{"formula": "wurtzite AlN with 8.33% Y on the cation sublattice", "case": "(0001) epitaxial film, biaxial strain of +3%, alloy modelled by one Al44Y4N48 SQS, spatially uniform P reversal passing through hexagonal BN-like layers", "xc": "HSE06 on r2SCAN+rVV10 geometries", "computed band gap (at the transition state) [eV]": 3.91}
{"formula": "a bilayer of MoSSe (S-Mo-Se from the bottom) on MoSSe (Se-Mo-S from the bottom) in AbA BcB stacking", "case": "under a vertical pressure of 1 GPa, sites lettered from the bottom, anions in capitals", "xc": "HSE06 on r2SCAN+rVV10 geometries", "remark": "not checked against measurements", "computed band gap [eV]": 1.30}
{"formula": "antipolar Pbca HfO2 with a cation-site Sr fraction of 3.12% and O-site vacancy fractions of 1.56% compensating plus 3.12% uncompensated", "case": "relaxed lattice parameters and positions (zero stress), one Hf31SrO61 SQS, no configurational averaging", "xc": "HSE06 on r2SCAN+rVV10 geometries", "remark": "not checked against measurements", "computed band gap (counting any defect levels) [eV]": 1.48}
{"formula": "perovskite (CaTiO3)_8 cell with Zn occupying 1 and Ta occupying 2 of the Ti positions", "case": "minimum-energy configuration among those examined, symmetry P1, at zero applied stress", "xc": "HSE06 on r2SCAN+rVV10 geometries", "remark": "not checked against measurements", "computed band gap [eV]": 3.33}
{"formula": "an SnS-type monolayer of SiGeTe2 (Si and Te above, Ge and Te below)", "case": "relaxed from a polar start", "xc": "PBEsol", "remark": "not checked against measurements; another form is lower than the polar one", "computed band gap [eV]": 0.41}
{"formula": "LaLuO3 crystallized in a perovskite lattice", "case": "(110)-oriented film under 0% biaxial strain, space group P-1", "xc": "DD-PBE0 on r2SCAN+rVV10 geometries", "remark": "not checked against measurements; 4f levels left out", "computed band gap [eV]": 6.94}
{"formula": "HfO2 (polar orthorhombic, No. 29) doped with Ba and Mo on 3.12% and 3.12% of the cation sites respectively", "case": "relaxed lattice parameters and positions (zero stress), one Hf30BaMoO64 SQS, no configurational averaging", "xc": "PBEsol", "remark": "not checked against measurements", "computed band gap (counting any defect levels) [eV]": 1.57}
{"formula": "tetragonal (P42/nmc) Hf0.25Zr0.75O2 with La on 12.5% of the cation sites and compensating vacancies on 3.12% of the O sites", "case": "stress-free, one quasi-random Zr21Hf7La4O62 cell", "xc": "r2SCAN+rVV10", "remark": "not checked against measurements; the tetragonal cell is distorted, and is tetragonal only on average", "computed band gap (counting any defect levels) [eV]": 4.30}
{"formula": "rock salt ZnO with Ge on 2.08% of the cation sites and compensating vacancies on 2.08% of the cation sites", "case": "stress-free, one quasi-random Zn46GeO48 cell", "xc": "HSE06 on r2SCAN+rVV10 geometries", "remark": "this method missed its lab check", "computed band gap (counting any defect levels) [eV]": 2.77}
{"formula": "WSe2 (6 layers, AbA CaC AbA CaC AbA BcB)", "case": "sites labeled bottom to top, uppercase for anions and lowercase for cations", "xc": "HSE06 on r2SCAN+rVV10 geometries", "remark": "not checked against measurements", "computed band gap [eV]": 1.61}
{"formula": "cation-deficient rocksalt Zn0.67Mg0.33O with 8.33% La and 4.17% compensating vacancies on the cation sublattice", "case": "relaxed lattice parameters and positions (zero stress), one Zn26Mg16La4O48 SQS, no configurational averaging", "xc": "PBEsol", "remark": "the same calculation in HSE06 missed its lab check", "computed band gap (counting any defect levels) [eV]": 1.89}
{"formula": "ZrO2 (polar orthorhombic, No. 29) doped with Ca and W on 6.25% and 6.25% of the cation sites respectively", "case": "zero stress, single Zr28Ca2W2O64 SQS, lowest-energy unconstrained switching path found, 32 f.u. reversed", "xc": "HSE06 on r2SCAN+rVV10 geometries", "computed band gap (at the transition state) [eV]": 4.20}
{"formula": "Al:HfO2 in the antipolar Pbca phase, 12.5 cation% Al, with compensating V_O on 3.12% of O sites", "case": "lattice-matched to the polar phase's (001) plane under -2% biaxial strain, own minimum-energy orientation, cation disorder from a single Hf28Al4O62 SQS", "xc": "HSE06 on r2SCAN+rVV10 geometries", "remark": "not checked against measurements", "computed band gap (counting any defect levels) [eV]": 5.48}
{"formula": "perovskite-type CaTiO3 in which lanthanum replaces 1 of the calcium atoms and scandium replaces 1 of the titanium atoms in 8 formula units", "case": "one SQS supercell relaxed to zero stress, P1 symmetry", "xc": "DD-PBE0 on r2SCAN+rVV10 geometries", "remark": "not checked against measurements", "computed band gap [eV]": 3.86}
{"formula": "HfO2 (polar orthorhombic, No. 29) doped with Sc and V on 3.12% and 3.12% of the cation sites respectively", "case": "unstressed, one Hf30ScVO64 SQS, uniform polarization inversion, SA-type oxygen displacement across the cation planes, Pbcm structure on the path", "xc": "HSE06 on r2SCAN+rVV10 geometries", "computed band gap (at the transition state) [eV]": 3.06}
{"formula": "anatase TiO2 co-doped with 1 In and 1 Ta on Ti sites per 16 formula units", "case": "lowest-energy configuration found, zero stress, space group Pm", "xc": "PBEsol", "remark": "not checked against measurements", "computed band gap [eV]": 2.16}
{"formula": "a bilayer of GaSe-type Ga2SSe (Se-Ga-Ga-S from the bottom) on SnS2 in AbC BccB stacking", "case": "sites lettered from the bottom, anions in capitals, strained to a common lattice", "xc": "HSE06 on r2SCAN+rVV10 geometries", "remark": "not checked against measurements", "computed band gap [eV]": 1.43}
{"formula": "tetragonal-phase Hf0.5Zr0.5O2 (P42/nmc) with substitutional nitrogen on 3.12% of the anion sublattice and 1.56% of oxygen sites left empty as compensating vacancies", "case": "lattice-matched to the polar phase's (111) plane under +2% biaxial strain, own minimum-energy orientation, cation disorder from a single Hf16Zr16O61N2 SQS", "xc": "PBEsol", "remark": "not checked against measurements; the tetragonal cell is distorted, and is tetragonal only on average", "computed band gap (counting any defect levels) [eV]": 3.68}
{"formula": "non-polar Pbcn phase of Hf0.75Zr0.25O2 with 6.25% of the cations replaced by Ge", "case": "relaxed lattice parameters and positions (zero stress), one Hf23Zr7Ge2O64 SQS, no configurational averaging", "xc": "HSE06 on r2SCAN+rVV10 geometries", "remark": "not checked against measurements", "computed band gap (counting any defect levels) [eV]": 5.88}
{"formula": "bilayer of BiTeCl (Te-Bi-Cl from the bottom) on BiTeCl (Cl-Bi-Te from the bottom) in AcB CaB stacking", "case": "sites labeled bottom to top, uppercase for anions and lowercase for cations", "xc": "HSE06 on r2SCAN+rVV10 geometries", "remark": "not checked against measurements", "computed band gap [eV]": 1.88}
{"formula": "polar orthorhombic (Pca21) ZrO2 with Mg on 6.25% of the cation sites and W on 6.25% of the cation sites", "case": "stress-free, one quasi-random Zr28Mg2W2O64 cell, uniform polarization reversal with oxygen crossing the cation planes, through Pbcm", "xc": "HSE06 on r2SCAN+rVV10 geometries", "computed band gap (at the transition state) [eV]": 3.94}
{"formula": "zinc blende ZnS", "case": "σij = 0 for all components", "xc": "PBEsol", "remark": "the same calculation in HSE06 missed its lab check", "computed band gap [eV]": 2.09}
{"formula": "wurtzite GaN with Mg on 16.7% of the cation sites and Ta on 8.33% of the cation sites", "case": "stress-free, one quasi-random Ga36Mg8Ta4N48 cell, uniform polarization reversal through the layered hexagonal structure", "xc": "HSE06 on r2SCAN+rVV10 geometries", "computed band gap (at the transition state) [eV]": 2.33}
{"formula": "polar orthorhombic (Pca21) Hf0.5Zr0.5O2 with Be on 3.12% of the cation sites and compensating vacancies on 1.56% of the O sites", "case": "(111) film at -2% biaxial strain, one quasi-random Zr16Hf15BeO63 cell, uniform polarization reversal with oxygen crossing the cation planes, through Pbcm", "xc": "HSE06 on r2SCAN+rVV10 geometries", "computed band gap (at the transition state) [eV]": 5.21}
{"formula": "cubic rocksalt (B1) AlN with beryllium and germanium substituting 16.7% and 16.7% of the cations, respectively", "case": "relaxed lattice parameters and positions (zero stress), one Al32Be8Ge8N48 SQS, no configurational averaging", "xc": "HSE06 on r2SCAN+rVV10 geometries", "remark": "this method missed its lab check", "computed band gap (counting any defect levels) [eV]": 3.96}
{"formula": "antipolar orthorhombic (Pbca) ZrO2 with La on 6.25% of the cation sites and compensating vacancies on 1.56% of the O sites", "case": "clamped to the polar phase's (111) plane at +1% biaxial strain, in its own lowest orientation, one quasi-random Zr30La2O63 cell", "xc": "PBEsol", "remark": "not checked against measurements", "computed band gap (counting any defect levels) [eV]": 3.58}
{"formula": "tetragonal (P42/nmc) Hf0.5Zr0.5O2 with Li on 6.25% of the cation sites and compensating vacancies on 4.69% of the O sites", "case": "stress-free, one quasi-random Hf15Zr15Li2O61 cell", "xc": "HSE06", "remark": "not checked against measurements; the tetragonal cell is distorted, and is tetragonal only on average; nearer to cubic than to tetragonal", "computed band gap (counting any defect levels) [eV]": 5.60}
{"formula": "sphalerite-structure AlN:(Be,Ge) with 25 at.% Be and 25 at.% Ge relative to all cations", "case": "relaxed lattice parameters and positions (zero stress), one Al24Be12Ge12N48 SQS, no configurational averaging", "xc": "LDA", "remark": "the same calculation in HSE06 missed its lab check", "computed band gap (counting any defect levels) [eV]": 2.47}
{"formula": "Ti-alloyed polar Pca2₁ ZrO2 with Ti on 12.5% of cation sites", "case": "+2% biaxially strained (001) film, disorder represented by a single Zr28Ti4O64 SQS, concerted polarization flip via Pbcm as the oxygens pass between cations from one side of their plane to the other", "xc": "HSE06 on r2SCAN+rVV10 geometries", "computed band gap (at the transition state) [eV]": 4.33}
{"formula": "Lu:HfO2 in the antipolar Pbca phase, 6.25 cation% Lu, with compensating V_O on 1.56% of O sites", "case": "lattice-matched to the polar phase's (111) plane under 0% biaxial strain, own minimum-energy orientation, cation disorder from a single Hf30Lu2O63 SQS", "xc": "r²SCAN", "remark": "not checked against measurements", "computed band gap (counting any defect levels) [eV]": 4.03}
{"formula": "Cr-substituted polar orthorhombic HfO2 with Cr on 12.5% of cation sites and 3.12% of the O sites vacant to compensate it", "case": "0 GPa, one Hf28Cr4O62 quasirandom supercell, spatially uniform +P to −P switching, tetragonal pathway", "xc": "HSE06 on r2SCAN+rVV10 geometries", "remark": "the tetragonal structure is distorted", "computed band gap (at the transition state) [eV]": 4.20}
{"formula": "layered hexagonal (held flat) AlN with Zn on 16.7% of the cation sites and Hf on 16.7% of the cation sites", "case": "clamped to the wurtzite phase's (0001) plane at -2% biaxial strain, one quasi-random Al32Zn8Hf8N48 cell", "xc": "r²SCAN", "remark": "the same calculation in HSE06 missed its lab check", "computed band gap (counting any defect levels) [eV]": 1.74}